Simulation summary

formula	space group	theory	result
zinc-blende Si0.5Ge0.5	-	DFT (PBE)	atomic volume 22.0 Å3/atom
ordered Ge0.5Si0.5O2	P21	DFT (PBEsol)	average ε∞ 2.582; polarization-averaged long-wavelength refractive index 1.607